Computed values

Crystal	Space group	Functional	Remark	Result
Pd₄Mg₃Al	I4/mmm	DFT-HSE06	-	computed band gap 0.00 eV
RbNa₅H₆	P-62m	DFT-r2SCAN	doubtful: the cell and its end members may not have kept one structure	energy of mixing from NaH and RbH in the P63/mmc structure 42.07 meV/atom